DFT results

Within PBEsol, AlAsGa<sub>3</sub>N<sub>3</sub> (P3m1) is found to have an electronic DOS in a window of about ±0.2 eV centered on the Fermi energy of 0.158 states/eV per atom. NbVAl (Imma) was studied in LDA, where its electronic DOS in a window of about ±0.2 eV centered on the Fermi energy equals 0.947 states/eV per atom. Within LDA, Hf<sub>3</sub>Se<sub>2</sub> (I4/mmm) (uniaxially strained by +0.5% along [110]) is found to have an electronic DOS in a window of about ±0.2 eV centered on the Fermi energy of 0.353 states/eV per atom, an E<sub>strained</sub> − E<sub>unstrained</sub> of 0.409 meV/atom and a σ<sub>uniaxial</sub> (tensile > 0) of 1.296 GPa. RuTi<sub>2</sub>Zr (P4/mmm) was studied in r2SCAN+rVV10, where its electronic DOS in a window of about ±0.2 eV centered on the Fermi energy equals 0.946 states/eV per atom and its avg. Fermi velocity v<sub>F</sub> equals 3.289 10⁵ m/s. Within LDA, B<sub>4</sub>GaP<sub>5</sub> (R3m) is found to have an electronic DOS in a window of about ±0.2 eV centered on the Fermi energy of 0.102 states/eV per atom. AuMo (Pmmn) (lattice fixed to that of TaAu) was studied in r2SCAN, where its electronic DOS in a window of about ±0.2 eV centered on the Fermi energy equals 0.763 states/eV per atom. InNiTi (P6<sub>3</sub>/mmc) (lattice fixed to that of TiPtIn) was studied in LDA, where its electronic DOS in a window of about ±0.2 eV centered on the Fermi energy equals 0.822 states/eV per atom and its highest spin moment of any atom equals 0.000 Bohr magnetons. TaNbPd2 (P4/mmm) was studied in LDA, where its electronic DOS in a window of about ±0.2 eV centered on the Fermi energy equals 0.781 states/eV per atom.